First-principles data

C₂SSiV₄ (space group P6̄m2) was studied in r²SCAN, where its V 3d orbital occupancy per atom equals 3.9, its vanadium 3d band centre (filled states only, Fermi level at zero) equals -3.10 eV, its Si 3p orbital occupancy per atom equals 2.9, its silicon 3p band centre (filled states only, Fermi level at zero) equals -3.75 eV, its C 2p orbital occupancy per atom equals 3.3 and its carbon 2p band centre (filled states only, Fermi level at zero) equals -4.74 eV.
AtGaO₆Sr (space group P3̄1c) was studied in r²SCAN, where its O 2p orbital occupancy per atom equals 5.0 and its O 2p-band center vs. VBM (occupied states) equals -1.65 eV.
Within r²SCAN, Ca₃ClH₅ (space group Cmcm) is found to have a H 1s orbital occupancy per atom of 1.7, a H 1s-band center vs. VBM (occupied states) of -2.58 eV, a Cl 3p orbital occupancy per atom of 5.8 and a Cl 3p-band center vs. VBM (occupied states) of -4.74 eV.
Within r²SCAN, F₄K (space group P4/mbm) is found to have a K 3p orbital occupancy per atom of 6.0, a K 3p-band center vs. VBM (occupied states) of -9.91 eV, a F 2p orbital occupancy per atom of 5.2 and a F 2p-band center vs. VBM (occupied states) of -2.20 eV.
Within r²SCAN, Ga₄La₃Pt₂ (space group C2/m) is found to have a Ga 4s orbital occupancy per atom of 1.1, a gallium 4s band centre (filled states only, Fermi level at zero) of -6.45 eV, a Ga 4p orbital occupancy per atom of 2.1 and a gallium 4p band centre (filled states only, Fermi level at zero) of -2.43 eV.
Within r²SCAN, CaCeK₂O₄ (space group P2/m) is found to have a K 3p orbital occupancy per atom of 6.0, a K 3p-band center vs. VBM (occupied states) of -12.43 eV, a Ce 5d orbital occupancy per atom of 1.5, a Ce 5d-band center vs. VBM (occupied states) of -1.95 eV, a Ce 4f orbital occupancy per atom of 0.9 and a Ce 4f-band center vs. VBM (occupied states) of -0.77 eV.
Within r²SCAN, CoKMnS₃ (space group P2₁/m) is found to have a K 3p orbital occupancy per atom of 6.0, a K 3p-band center vs. VBM (occupied states) of -14.35 eV, a Co 3d orbital occupancy per atom of 7.5, a Co 3d-band center vs. VBM (occupied states) of -2.61 eV, a Mn 3d orbital occupancy per atom of 5.3 and a Mn 3d-band center vs. VBM (occupied states) of -3.49 eV.
K2MnSn3O8 (space group R3m) was studied in r2SCAN+U, where its Sn 5p orbital occupancy per atom equals 0.9, its Sn 5p-band center vs. VBM (occupied states) equals -4.96 eV, its O 2p orbital occupancy per atom equals 5.1 and its O 2p-band center vs. VBM (occupied states) equals -3.51 eV.